DFT results

- KNaNb2O6 (space group R3m, #160): SevenNet-0 (machine-learned potential) (remark: without LO-TO splitting) highest phonon wavenumber at q = 0 (without LO–TO splitting) 879 cm^-1
- MoN2W (space group P-3m1, #164): PET-OMAD-S (machine-learned potential) (remark: without LO-TO splitting) highest phonon wavenumber at q = 0 (without LO–TO splitting) 636 cm^-1
- LaNb2O8Y (space group C2, #5), sheared by +4.5% between the [100] and [010] axes: PBEsol computed VBM–CBM gap 3.6 eV
- NaCl-type AsZr: PBE bulk modulus 119 GPa
- Si5Sn3 (space group Cmm2, #35), at the lattice parameters of Ge3Si5: PBEsol mean density of states in a window of roughly ±0.2 eV centred on EF 0.090 states/eV per atom
- Co2PdSi2V (space group P2_1/m, #11): PBEsol mass density 7.677 g cm⁻³, avg. NN distance rNN 2.319 Å, cell length a 5.861 Å, lattice constant b 3.555 Å, length of lattice vector c 6.881 Å, β angle of the conventional unit cell 90.41 deg
- HfSi4Ti (space group F222, #22), +2% uniaxial strain parallel to [001]: WC mean density of states in a window of roughly ±0.2 eV centred on EF 0.360 states/eV per atom
- K2NbO6Ta (space group R3m, #160), -2.25% (0001) biaxial strain: LDA (remark: doubtful) directional harmonic mean hole mass ⟨1/mh*⟩⁻¹ 1.385 m0
- C3GeSi4 (space group R3m, #160): LDA mean atomic volume 13 Å³/atom
- Ga5P3As2 (space group R3m): PBE directional harmonic mean hole mass ⟨1/mh*⟩⁻¹ 0.136 m0, G_Hill 46.77 GPa, modulus of elasticity (Hill average) 114.7 GPa, elastic stiffness c11 139.7 GPa, elastic stiffness c12 39.08 GPa
- BaFe2O6Ti (space group R3, #146), +1% uniaxial strain parallel to [0001]: r2SCAN directional harmonic mean hole mass ⟨1/mh*⟩⁻¹ 1.741 m0, largest local magnetic moment (spin contribution) 3.952 Bohr magnetons, strain energy per atom 0.626 meV/atom, tension-positive uniaxial stress 1.991 GPa
- S5SeSn3 (space group P3m1, #156), -1.5% (0001) biaxial strain: LDA mean atomic volume 22 Å³/atom